Task: estimate the r²SCAN+U result for trevorite (nickel ferrite).
Answer: computed band-gap energy 1.25 eV

Task: estimate the HSE06 hybrid DFT result for RbLaCdTe3 (space group Cmcm).
Answer: computed band-gap energy 2.38 eV

Task: estimate the r2SCAN meta-GGA result for ordered Mn3Ga0.5Al0.5C (space group P4/mmm).
Answer: computed band-gap energy 0.00 eV

Task: estimate the HSE06 hybrid DFT result for LiBe(CO3)F (space group P31c).
Answer: computed band-gap energy 8.10 eV

Q: What does HSE06 hybrid DFT give for ordered Na0.5Li1.5SO4 (space group C2)?
A: The computed band-gap energy is 7.59 eV.

Q: What does r2SCAN meta-GGA give for CaMn2Sb2 (space group P4mm)?
A: The computed band-gap energy is 0.22 eV.

Q: What does HSE06 hybrid DFT give for KTl2AlF6 (space group Fm-3m)?
A: The computed band-gap energy is 5.89 eV.

Task: estimate the r2SCAN meta-GGA result for Ba3Ga2Sn2 (space group Immm).
Answer: computed band-gap energy 0.00 eV

Task: estimate the HSE06 hybrid DFT result for K4ZnAs2 (space group R-3m).
Answer: computed band-gap energy 1.43 eV

Task: estimate the r²SCAN+rVV10 result for NdMnB2O8 (space group P-1) (remark: 4f levels left out).
Answer: computed band-gap energy 2.21 eV

Q: What does HSE06 hybrid DFT give for Sr2LuTa3O11 (space group P2_1/m)?
A: The computed band-gap energy is 5.54 eV.

Task: estimate the r2SCAN meta-GGA result for BaSrHf2O6 (space group Cmcm).
Answer: computed band-gap energy 4.42 eV

Task: estimate the HSE06 hybrid DFT result for BaLu2MgO5 (space group Cmcm) (no spin).
Answer: computed band-gap energy 5.03 eV

Q: What does HSEsol give for SrAs (space group P-62m)?
A: The computed band-gap energy is 0.64 eV.

Task: estimate the r²SCAN+U result for Cs2MnFeCl6 (space group C2/m).
Answer: computed band-gap energy 2.89 eV

Task: estimate the HSE06 hybrid DFT result for PbAl2S4 (space group Cccm).
Answer: computed band-gap energy 3.49 eV

Task: estimate the r2SCAN meta-GGA result for PtBi2I (space group R-3m) (non-spin-polarized).
Answer: computed band-gap energy 0.00 eV

Q: What does r²SCAN+rVV10 give for TaNiGa (space group Cmcm) (non-spin-polarized)?
A: The computed band-gap energy is 0.00 eV.

Q: What does r²SCAN+rVV10 give for TiOSe (space group R-3m)?
A: The computed band-gap energy is 0.15 eV.

Task: estimate the HSE06 hybrid DFT result for Mn2SeS (space group I-42d).
Answer: computed band-gap energy 3.21 eV

Task: estimate the DD-RSH-CAM with spin-orbit coupling result for KBrF6 (space group F-43m).
Answer: computed band-gap energy 8.40 eV

Task: estimate the DFT (PBE) result for platinum monoboride (space group R-3m).
Answer: computed band-gap energy 0.00 eV

Q: What does DD-r²SCANH with spin-orbit coupling give for Sr2CaF6 (space group P-3m1)?
A: The computed band-gap energy is 12.26 eV.

Q: What does r²SCANh give for Na3Ba2NbN4 (space group C2/c)?
A: The computed band-gap energy is 3.08 eV.